DFT results

## SrNi2Ge (P63/mmc)
r2SCAN+rVV10 results
shear modulus: 38 GPa
tensile modulus: 98 GPa

## MnMoTa4 (P4/mmm)
r2SCAN meta-GGA results
V/N: 16.3 Å3/atom

## Zn2HgTe3 (Cc)
HSE06 hybrid DFT results
theoretical smallest valence-to-conduction band separation at the same k-point: 1.33 eV
theoretical density: 6.39 g/cc
formation energy ΔEcp relative to the most competing phases: 5 meV per atom

## Cu3AsS4 (P-43m)
r2SCAN with the coupling to phonons results
r2SCAN electronic specific heat coefficient γ, including any spin-orbit correction: 5.74 mJ/(mol K²)

## Ba4In2O (I41/amd)
Boltzmann equation in r2SCAN results
remark: without scattering by electrons; metallic, and in good metals electrons carry most of the heat; the lattice part leaves out scattering by electrons, so may be too high
max-to-min anisotropy ratio of the phonon thermal conductivity at 300 K from r²SCAN BTE calculations: 1.50
lattice contribution to the thermal conductivity along the least conducting axis at 300 K, calculated by solving the BTE with the r²SCAN functional: 0.48 W m-1 K-1
average lattice thermal conductivity at 300 K from the Boltzmann transport equation with r2SCAN: 0.64 W m-1 K-1
r2SCAN orientationally averaged lattice thermal conductivity κ_lat for 20 nm grains at 300 K: 0.473 W m-1 K-1

## Bi3SbTe6 (P2_1/m)
HSE06 hybrid DFT results
theoretical Eg: 0.91 eV

## ZrTeS (P3m1)
rev-vdW-DF2 results
theoretical density: 5.27 g/cc
formation energy ΔEcp relative to the most competing phases: 31 meV per atom

## Mn2Pd4AlSn (R-3m)
r2SCAN meta-GGA results
largest local moment: 4.11 μ_B
net magnetization: 0.84 T
unsigned degree of spin polarisation at EF: 2 %
energy by which FM order is favored over the best competing order: 15 meV per magnetic atom

## laurionite-type lead hydroxyiodide
r2SCAN meta-GGA results
interband spacing to the next-higher band at the electron band edge: 0.47 eV
closest approach in energy of the top valence band to the next lower band around the VBM: 0.00 eV
mh* along the lightest direction: 0.60 m_e
mh* along the heaviest direction: 5.48 m_e
abs(Ev↑ − Ev↓): 0.00 eV
splitting between the top two valence bands at the VBM: 0.16 eV

## Al2(SeO4)3 (aluminum selenate) (R-3)
r2SCAN meta-GGA results
lattice contribution to the thermal conductivity at 300 K, maximized over direction (Boltzmann equation, r2SCAN functional): 2.53 W m-1 K-1

## CaBe2Ge2-type Ni2PrAs2, (1 1 2) surface, ISPIN = 1
r2SCAN meta-GGA results
electron work function: 4.01 eV

## CuYTe2 (P2/m)
strained cells' levels (r2SCAN, without spin-orbit coupling) results
electron deformation potential: 1.7 eV

## SiS (silicon monosulfide) (Cmc2_1)
r2SCAN's bands fitted to HSE06's (with spin-orbit coupling) results
Eg used (HSE06+SOC): 0.83 eV

## OsHf (Pm-3m), (2 1 1) surface
r2SCAN meta-GGA results
electron work function: 3.59 eV

## Sc3SiTe2 (R-3m)
r2SCAN meta-GGA results
bulk modulus B0: 70 GPa

## Ta6Ca3O11 (P-3m1)
r2SCAN+rVV10 results
shear modulus: 66 GPa
tensile modulus: 178 GPa